Formula & Symmetry & Case & Theory & Remark & Result \\
\hline
NbVCo2 & P4/mmm & - & N12 & - & electronic density of states near the Fermi level (within about 0.2 eV) 1.276 states/eV per atom; average electron speed at the Fermi level 2.174 10⁵ m/s; spin polarization near the Fermi level 6.61 %; highest spin moment of any atom 0.111 Bohr magnetons \\
Ba6Au2Al & Fmmm & neutral Ba vacancy (9-fold site), 27-atom cell, from the pure elements & r2SCAN+SOC & doubtful: it includes the strain energy of another functional's geometry & energy of formation 1.02 eV \\
SrZn2AlSi (100) & I4mm & d_slab = 4.2 Å & PET-MAD-S 1.6 (machine-learned potential) & - & surface energy 0.98 J m-2 \\
Sc2Cu2Zn & P4/mbm & In replacing Zn (In_{Zn}), 1 out of 6 & PET-OMat-S (machine-learned potential) & - & ΔE_sub -0.50 eV \\
Fe2TeO6 & P42/mnm & N substituting for O (site 2 of 2), 4.17% N & r2SCAN & - & electronic density of states near the Fermi level (within about 0.4 eV) 0.097 states/eV per atom; spin polarization near the Fermi level 14.74 %; net spin magnetic moment per cell 39 Bohr magnetons; highest spin moment of any atom 4.169 Bohr magnetons \\
Fe4CoGa (101) & P4/mmm & d_slab = 10.8 Å & r2SCAN & - & electronic density of states near the Fermi level (within about 0.2 eV) 0.552 states/eV per atom; spin polarization near the Fermi level -47.12 %; highest spin moment of any atom 3.150 Bohr magnetons \\
U2Ir2Ga & P4/mbm & - & MACE-MPA-0 (machine-learned potential) & - & formation energy from the elements -0.49 eV per atom \\
SrB2C2 & - & (100) film, about 8 Å thick ({110} on the underlying tetragonal axes) & PBEsol & - & lattice parameter a 4.020 Å; unit-cell parameter b 5.385 Å; avg. NN distance r_NN 1.719 Å; thickness excluding van der Waals radii 7.024 Å \\
Nb5Si3 & I4/mcm & - & HISS & - & electronic density of states near the Fermi level (within about 0.4 eV) 0.292 states/eV per atom \\
Tl2Cu2HfSe4 (010) & C2/m & d_slab = 7.7 Å & HSE06 & - & avg. NN distance r_NN 2.583 Å; distance between the top and bottom atomic planes of the slab 6.548 Å; minimum interatomic distance 2.368 Å \\
L10 VIr & P4/mmm & - & r2SCAN+SOC & - & electronic density of states near the Fermi level (within about 0.4 eV) 1.047 states/eV per atom \\
MoVS3Te & P3m1 & Sb substituting for Mo (3-fold site), 1 in 6 & rVV10 & - & lattice parameter a 3.329 Å; c 25.60 Å; average bond length at the dopant site (3 nearest neighbors) 2.502 Å; per-atom volume change ΔV/V_0 2.215 % \\
Cu4NiAgAl6 & I4/mmm & - & LDA & doubtful: it includes the strain energy of another functional's geometry & formation energy from the elements -0.22 eV per atom \\
Mg2ZnSSe2 & Cmc2_1 & - & PBEsol & - & formation energy from the elements -1.09 eV per atom \\
Li7TaO6 & R3 & Sn replacing Li (Sn_{Li}) (site 1 of 3), 1 out of 14 & HSE06 & - & calculated largest gap near E_F 2.015 eV; calculated HOMO-LUMO energy gap ΔE_HL 1.445 eV; net spin magnetic moment per cell 1 Bohr magnetons; highest spin moment of any atom 0.206 Bohr magnetons \\
Ag4CuIn & P3m1 & neutral Ag vacancy (site 4 of 4), 24-atom cell, from the pure elements & MS0 & doubtful: it includes the strain energy of another functional's geometry & energy of formation 0.98 eV \\
Ti3Pt3Ge2Si (100) & Imm2 & d_slab = 4.2 Å & MACE-MPA-0 (machine-learned potential) & - & surface energy 1.61 J m-2 \\
Po2Bi2S & R-3m & 2D form, N = 2 layers & r2SCAN+D3(BJ) & - & electron effective mass m* 0.06 m0 \\
Sr4RhAg & - & (010) film, about 14 Å thick (on the ordered crystal's own axes), with Ca for the outermost Sr & HSE06 & - & electron work function 2.80 eV \\
MgZnO2 & Pmc2_1 & neutral Mg-site vacancy (V_{Mg}), 32-atom supercell, elemental reference states & r2SCAN & - & energy of formation 8.98 eV \\
HfFe2Al & P4/mmm & neutral Hf-site vacancy (V_{Hf}), 32-atom supercell, elemental reference states & PBEsol & doubtful: two programs disagree under PBEsol & energy of formation 4.15 eV \\
TiV7O16 & P1 & - & HSE12s & - & highest spin moment of any atom 0.866 Bohr magnetons \\
GeSi2 (101) & I4_1/amd & 15.2 Å slab, dangling bonds saturated with H & r2SCAN+rVV10 & - & calculated direct gap E_g,dir 1.048 eV \\
LaSc2O4 & Fd-3m & neutral O interstitial, 56-atom cell, from the pure elements & PBEsol & doubtful: this method may have relaxed the cell to another structure than the given one & energy of formation -5.34 eV \\
CaLaCo4 & F-43m & neutral La-on-Ca antisite (La_{Ca}), 24-atom supercell, elemental reference states & AM05 & doubtful: it includes the strain energy of another functional's geometry & energy of formation -0.45 eV \\
BaPtAl2 (11-20) & R3m & d_slab = 8.7 Å & r2SCAN & doubtful & electronic density of states near the Fermi level (within about 0.2 eV) 0.536 states/eV per atom \\
Ag2In (001) & Cmcm & d_slab = 4.8 Å & r2SCAN+SOC & doubtful: it includes the strain energy of another functional's geometry & surface energy 0.68 J m-2 \\
MnOF2 (010) & P2_1/c & d_slab = 7.4 Å & PBEsol & - & ionization energy 5.81 eV \\
AgCu5 (010) & Amm2 & d_slab = 6.6 Å & HSE06 & doubtful: it includes the strain energy of another functional's geometry & surface energy 1.24 J m-2 \\
BaMgH4 (110) & Cmcm & d_slab = 7.9 Å & HSE06 & - & calculated electronic band gap 3.12 eV \\
RbLi2AcBiSb & C2/m & - & r2SCAN & doubtful & electron effective mass m* 0.61 m0 \\
In2Te5 & C2/m & - & r2SCAN+D3(BJ) & - & electron effective mass m* 0.31 m0 \\